With DFT (PBEsol), we obtain for Pca2₁ ZrO2 (on a (101) polar-phase template at -2% epitaxial strain, each phase in its own minimum-energy orientation) (remark: not checked against measurements) a calculated E_gap of 3.85 eV.

Calculations on Sr- and Ta-codoped o-ZrO2 (Pca2₁), Sr at 6.25% and Ta at 12.5% of the cation sublattice (zero external stress, single Zr26Ta4Sr2O64 SQS cell, lowest-lying free (unconstrained) switching path found, 32-f.u. cell) with HSE06 on r²SCAN+rVV10 geometries yield a calculated E_gap (at the transition state) of 5.18 eV.